Calculated properties

[HSE06] MgCdZnHgSe4 (Pmm2), 1 + 1 superlattice: crystal density = 5.540 g cm⁻³, average nearest-neighbour interatomic distance = 2.575 Å, unit-cell parameter a = 4.229 Å, b = 4.235 Å, c-axis length = 12.02 Å, average nearest-neighbor distance around Zn (CN = 4) = 2.502 Å
[r²SCAN] Sc2HfTl (P4/mmm): crystal density = 8.510 g cm⁻³, average nearest-neighbour interatomic distance = 3.130 Å, unit-cell parameter a = 3.327 Å, c-axis length = 8.333 Å, average nearest-neighbor distance around Tl (CN = 12) = 3.187 Å
[r²SCAN] ZnCd5Se2Te4 (P3m1): crystal density = 5.609 g cm⁻³, average nearest-neighbour interatomic distance = 2.697 Å, unit-cell parameter a = 4.478 Å, c-axis length = 22.09 Å, average nearest-neighbor distance around Se (CN = 4) = 2.669 Å
[r²SCAN] Ti2AgAu (Pmm2), 3 + 3 superlattice: crystal density = 9.764 g cm⁻³, average nearest-neighbour interatomic distance = 2.830 Å, unit-cell parameter a = 2.960 Å, b = 13.90 Å, c-axis length = 4.967 Å, average nearest-neighbor distance around Ag (CN = 12) = 2.894 Å